{"formula": "CdY2SiO6", "sg": "R-3", "xc": "SevenNet-l3i5 (machine-learned potential)", "lowest optical phonon at the zone centre (negative if imaginary) [cm⁻¹]": 119.5}
{"formula": "Ni3PdAg", "sg": "C2/c", "xc": "r2SCAN", "lowest optical phonon at the zone centre (negative if imaginary) [cm⁻¹]": 69.48}
{"formula": "Cs3Ag2Cl2Br3", "sg": "I4/mmm", "case": "+2% uniaxial strain along [110], other dimensions held", "xc": "PBEsol", "lowest optical phonon at the zone centre (negative if imaginary) [cm⁻¹]": 16.01, "mean electronic relative permittivity": 3.200, "long-wavelength refractive index (mean over directions)": 1.789}
{"formula": "NaCdIrH6", "sg": "F-43m", "case": "on the lattice of NaMgIrH6", "xc": "PBEsol", "lowest optical phonon at the zone centre (negative if imaginary) [cm⁻¹]": 87.18, "mean electronic relative permittivity": 5.247, "long-wavelength refractive index (mean over directions)": 2.291, "birefringence (extraordinary less ordinary index)": 0.000}
{"formula": "Rb2SrCdAs2", "sg": "P-4m2", "xc": "PET-MAD-S 1.6 (machine-learned potential)", "lowest optical phonon at the zone centre (negative if imaginary) [cm⁻¹]": 52.47}
{"formula": "Cu2Se", "sg": "Pn-3m", "xc": "LDA", "lowest optical phonon at the zone centre (negative if imaginary) [cm⁻¹]": -49.86}
{"formula": "ordered AlP0.6As0.4", "sg": "C2", "xc": "GFN1-xTB (tight binding)", "lowest optical phonon at the zone centre (negative if imaginary) [cm⁻¹]": 103.1}
{"formula": "InGa6As5Sb2", "sg": "Imm2", "case": "-1% biaxial strain in the (001) plane", "xc": "PET-OMAD-S (machine-learned potential)", "lowest optical phonon at the zone centre (negative if imaginary) [cm⁻¹]": 33.74}